an interface-adjacent H interstitial in the Si₃N₄/GaN(11̄00) heterostructure (site in a-Si₃N₄ at 3.4 Å from interface no. 2, bound to 1 N in the +1 state and to 1 Si in the -1 state) was studied in HISS (remark: one site in one model; a metastable level in HSE06; the H stays a proton, with its electrons on the stack's own atoms; the same calculation in HSE06 missed its lab check), where its thermodynamic charge transition level ε(0/-1) referenced to the GaN valence band maximum equals 3.14 eV. Si on Ga's site with added H near the interface of Al2O3 on GaN(0001) (3.5 Å deep in GaN, interface 1, Ga-face (0001) GaN/Al₂O₃) was studied in HISS (remark: one site in one model; one charge is only metastable; the passivant doesn't stay bonded at the defect; its depth differs with its charge; the same calculation in HSE06 missed its lab check), where its thermodynamic charge transition level ε(+2/+1) referenced to the GaN valence band maximum equals 4.32 eV. Within HSE06, the oxygen vacancy with an added hydrogen atom near the interface of SiO₂ deposited on the polar faces of GaN (GaN(0001̄)/a-SiO₂, N face, interface 2, distance 1.4 Å into a-SiO₂) (remark: one site in one model; the passivant doesn't stay bonded at the defect; a nearby site is lower; a lower state of another sort isn't counted; includes a wider rearrangement of the stack; this method missed its lab check) is found to have a thermodynamic charge transition level ε(+3/+1) referenced to the GaN valence band maximum of 1.78 eV. a gallium vacancy near the interface of HfO₂ with the (0001) surface of GaN (6.1 Å into GaN from interface 1, Ga-polarity (0001) face of GaN touching HfO₂, 4 bonds to N) was studied in TASK (remark: one site in one model; a metastable level in HSE06; the defect moves or rebonds away from this site; a broken-symmetry spin state; the same calculation in HSE06 missed its lab check), where its thermodynamic charge transition level ε(+2/+1) referenced to the GaN valence band maximum equals 0.22 eV. N-vacancy defect near the interface between Al₂SiO₅ and GaN(0001) (6.1 Å into GaN from interface 2, N-polarity (0001̄) face of GaN touching Al₂SiO₅, 4 bonds to Ga) was studied in HISS (remark: one site in one model; not converged with the cell's size; an unsure charge correction; the same calculation in HSE06 missed its lab check), where its thermodynamic charge transition level ε(+3/+1) referenced to the GaN valence band maximum equals 1.32 eV.